Calculated properties

* the reactant complex of the gas-phase protolysis Ta(CH3O)5 + N2H4 → Ta(NH2NH)(CH3O)4 + CH3OH, singlet: ωB97M-V//ωB97X-D3(BJ) (remark: not checked against measurements) 298 K enthalpy referenced to the isolated reactants -80.4 kJ mol⁻¹
* product adduct in the gas-phase ligand-exchange reaction of InH(CH3)2 with AlH3 to give InH2(CH3) and AlH2(CH3), singlet spin state: PBE0-D3(BJ)//ωB97X-D3(BJ) (remark: not checked against measurements) 298 K enthalpy referenced to the isolated reactants -149.9 kJ mol⁻¹
* product complex of the gas-phase ligand exchange Ti(N(CH3)2)2Cl2 + Zn(C2H5)2 → Ti(N(CH3)2)2(C2H5)Cl + Zn(C2H5)Cl, singlet spin state: PW6B95-D3(BJ)//ωB97X-D3(BJ) (remark: not checked against measurements) 298 K enthalpy referenced to the isolated reactants -56.4 kJ mol⁻¹
* product complex of the gas-phase silylation Rh(acac)(cod) + SiHCl3 → Rh(SiCl3)(cod) + Hacac, singlet; Hacac: acetylacetone (enol), acac: acetylacetonate, cod: 1,5-cyclooctadiene: PW6B95-D3(BJ)//ωB97X-D3(BJ) (remark: not checked against measurements) 298 K enthalpy referenced to the isolated reactants -17.8 kJ mol⁻¹